DFT results

At the r²SCAN level, cleavage fracture along a (100) sheet of H_i defects in Cu in Fm-3m, no. 225 (3.92 H atoms/nm² (1 per 4 primitive in-plane cells), charge-neutral supercell, cleavage plane between atomic layers 1.79 Å apart, H in the crystal prior to cleavage) shows a partial charge on hydrogen from Bader analysis of -0.27 e, a minimum H-Cu distance of 1.818 Å and an elongation along the sheet normal of 0.10 Å.